Ta4Cu3 [P6/mmm]
functional: r²SCAN
cell volume per atom: 15.1 A^3/atom

NaO₈Pa₃ [Pm3̄m]
functional: r²SCAN
ion-clamped dielectric constant: 5.34

CCoLa [P4₂/mmc]
functional: r²SCAN+rVV10
formation energy per atom: -0.20 eV atom⁻¹

Mg₂N₂Ra [I4/mcm]
functional: r²SCAN
cell volume per atom: 19.4 A^3/atom

TaPb4Se2 [P-3m1]
functional: r²SCAN+rVV10, from the Fermi surface
average plasma frequency ω_p: 5.58 eV

ClNbO₂ [Pnma]
functional: r²SCAN+D4
formation energy per atom: -2.52 eV atom⁻¹

Ni2PdBe3 [P4/mmm]
functional: r²SCAN
electrical resistivity of a square nanowire 8 nm wide at room temperature (r2SCAN): 16.1 μΩ·cm

InO₄Sb [Cmmm]
functional: r²SCAN
formation energy per atom: -1.70 eV atom⁻¹